## the gas-phase reaction Al(C2H5)Cl2 → AlCl2 + C2H5
RPBE//PBE0-D3(BJ) results
remark: not checked against measurements
molar enthalpy of reaction at 298 K: 277.4 kJ mol⁻¹

## clean (111) surface of copper, S atom (bonded to 3 Cu of the surface) of adsorbed atomic S, coverage 1.14 per nm²
PBEsol ΔSCF on r2SCAN+rVV10 geometries results
remark: not checked against measurements
S 2p3/2 binding energy shift relative to S bonded to 2 H in gas-phase H2S, with the work function of the adsorbate-free surface added: -4.38 eV

## gas-phase silylation reaction Ta(CH3)3Cl2 + Si2H6 → Ta(SiH3)(CH3)3Cl + SiH3Cl
ωB97M-V//ωB97X-D3(BJ) results
Eckart tunneling coefficient of the highest-lying transition state at 100 °C: 1.1
Eckart tunneling coefficient of the highest-lying transition state at 200 °C: 1.1
Eckart tunneling coefficient of the highest-lying transition state at 300 °C: 1
Eckart tunneling coefficient of the highest-lying transition state at 400 °C: 1

## As in place of one Co atom 3.0 Å below the Co/Si-terminated CoSi(100) surface
rev-vdW-DF2 results
remark: this method missed its lab check on pure metals; the clean slab may be magnetic; metastable, as a structure with a displaced host atom lies over 1 eV lower
E_sub (As from AsH3(g) − 3/2 H2(g), Co to FM bulk Co): 2.71 eV